Calculated properties

formula; space group; method; atomic volume [Å3/atom]
Ac3Sb2N; #62; r2SCAN+rVV10; 33.8
Ti2AgC; P63/mmc; r²SCAN; 14.1